Y5Zn2Bi (I4/mcm) by r²SCAN → n(Bi 6p) per atom summed over filled states 3.8, occupied Bi 6p band centre relative to EF -3.08 eV